Calculated properties

1. Be5CO5 (Imm2), temperature: 673, phases: crystal: DFT-r2SCAN mean atomic volume of the crystalline phase from first-principles MD at 673 K 7.09 A^3/atom